Simulation summary

r²SCAN+rVV10 gives a single Sb adatom at a close-packed step of Mo(110) (remark: the slab's magnetism may be an artefact) a distance to the nearest Mo atom (at the step's foot) of 2.78 Å, a Bader charge (at the step's foot) of -0.50 e and a magnitude of its Hirshfeld spin moment (at the step's foot) of 0.00 μB.